{"compound": "polar orthorhombic (Pca21) Hf0.5Zr0.5O2 with Ge on 3.12% of the cation sites and uncompensated vacancies on 1.56% of the O sites", "system": "stress-free, one quasi-random Zr16Hf15GeO63 cell, single domain, axis 1 the long one and 3 along the polarization as counted from fluorite", "method": "LDA", "remark": "not checked against measurements", "elastic constant C11 [GPa]": 392, "elastic constant C22 [GPa]": 377, "elastic constant C33 [GPa]": 368, "elastic constant C23 [GPa]": 126, "elastic constant C13 [GPa]": 122, "elastic constant C12 [GPa]": 155}
{"compound": "amorphous Si3N4 with 4.3 NH2 and 4.3 NH per 100 Å² of surface", "system": "reaction N-H* + Hf(NMe2)4 → N-Hf(NMe2)3* + HNMe2 (Hf(NMe2)4 = tetrakis(dimethylamido)hafnium) at a full inhibitor layer of methanesulfonic acid (bound by MeSO3H + NH2* → CH3SO3* + NH3; 3.4 per nm²), 1.16 nm² supercell, gas pressure 10 Pa", "method": "transition-state theory on r2SCAN+rVV10", "remark": "not checked against measurements; its edge-sharing tetrahedra may be unusually reactive; one patch of a glass that a learned potential made; the slab has a lower form; with estimated vibrations", "Arrhenius activation energy of the reaction from the adsorbed state (250 °C) [eV]": 2.10, "log10 of the prefactor of the reaction from the adsorbed state in s⁻¹ (250 °C)": 13.1, "log10 of the rate constant of the reaction from the adsorbed state in s⁻¹ (250 °C)": -7.2, "log10 of the reaction probability per collision (250 °C)": -23.6}
{"compound": "isolated Ga atom on a suspended pristine GaSe monolayer", "method": "RPBE on r2SCAN+rVV10 geometries", "remark": "not checked against measurements", "barrier to pass through the sheet from where it lands [eV]": 1.60}
{"compound": "H interstitial in amorphous In-Ga-O (In:Ga = 3:1)", "method": "r²SCAN", "remark": "a learned potential made the glass; not checked against measurements", "standard deviation over sites of the lowest single-hop barrier (charge +1, the proton moves to another O) [eV]": 0.23}
{"compound": "first transition state in the aqueous oxidation of the Si-Si bond of Si(SiH3)2(OH)-SiH3 (a cluster model of silicon) by H2O2 with HCl", "system": "3 further explicit waters, etchant at 1 mol/L, its parts already together, multistep oxidation; at this point: Si-O forms and H transfer", "method": "ωB97M-V/SMD//B3LYP-D4", "Si-Si Wiberg bond order (bond to the leaving group)": 0.93, "intrinsic atomic orbital charge on the central Si [e]": 0.64, "intrinsic atomic orbital charge on the leaving Si [e]": 0.33, "Si-O Wiberg bond order (forming bond)": 0.27}
{"compound": "the reaction Ru(acac)* + H* → Ru* + Hacac* on Ru(0001)", "system": "Hacac: acetylacetone (enol), acac: acetylacetonate", "method": "RPBE//rev-vdW-DF2", "remark": "this method puts whole depositions too far uphill", "reaction energy (each species adsorbed separately) [eV]": 1.18}
{"compound": "layer of F adatoms on the (111) surface of NiSi with mixed Ni-Si termination", "system": "1.16 nm² of surface per periodic cell", "method": "optB88-vdW//rev-vdW-DF2", "remark": "not checked against measurements; the surface itself rearranges; may be far too high, as forms that rebuild the surface were set aside", "mean formation energy per adsorbate (13.8 per nm², against F2(g)) [eV]": -3.77}
{"compound": "InGaZnO4 in a low-density amorphous state at 5.53 g/cm³", "system": "Zn atom (neighbours O at 1.94, 1.98, 2.00, 2.20 and 2.27 Å; H at 1.79 Å; nearest metal Ga at 2.88 Å; 1.79 Å from the defect) at interstitial H (charge 0; as H on metal; nearest metals Zn at 1.8 Å, Zn at 1.8 Å, Zn at 2.8 Å, Ga at 3.1 Å and Ga at 3.1 Å)", "method": "LAK on r2SCAN geometries", "remark": "a learned potential made the glass; the structure isn't a minimum in HSE06; this form is never the stable one in HSE06", "net s spin on the atom (in its PAW sphere) [electrons]": -0.013, "net p spin on the atom (in its PAW sphere) [electrons]": -0.011, "net d spin on the atom (in its PAW sphere) [electrons]": 0.104}
{"compound": "gas-phase ligand exchange RuCp2 + Al(CH3)3 → Ru(CH3)Cp + Al(CH3)2Cp", "method": "ωB97M-V on a saddle from the learned potential OrbMol-v2", "remark": "not checked against measurements; DFT didn't confirm this saddle", "transition-state electronic energy relative to the separated reactants (singlet path, step 1 of 2) [kJ/mol]": 138.9}
{"compound": "hafnium in place of an ruthenium atom in amorphous Ru50Ta50", "system": "unweighted average over sites", "method": "r²SCAN", "remark": "this method missed its lab check; a learned potential made the glass; only 2 sites gave a value; sites were chosen for an easy hop of the host's atom", "activation energy of the vacancy hop relative to Ru's own (barrier difference less binding) [eV]": -0.71}
{"compound": "4H-SiC", "space_group": "P63mc", "system": "interstitial Ta, net spin 0 μB at charge +3 and 1 μB at charge +2", "method": "DD-r2SCAN", "remark": "such values missed their lab check", "vertical emission energy if radiative (electron capture at charge +3) [eV]": 1.88, "vertical photoionization energy (electron release from charge +2) [eV]": 2.78, "vertical emission energy if radiative (hole capture at charge +2) [eV]": 0.72, "vertical photoionization energy (hole release from charge +3) [eV]": 1.63}
{"compound": "α-cristobalite SiO2(101) with 4.9 single silanols per nm²", "system": "O atom (in C6H14O3V; bonded to V; accepting an H bond from O) of the adsorbed product of the step O-H* + VO(OiPr)3 → O-VO(OiPr)2* + iPrOH, coverage 0.61 per nm²", "method": "HSE06 ΔSCF on r2SCAN+rVV10 geometries", "remark": "not checked against measurements; the product may have lower forms", "core-level O 1s binding-energy shift (relative to O bonded to V in gaseous VO(OiPr)3) [eV]": 0.48}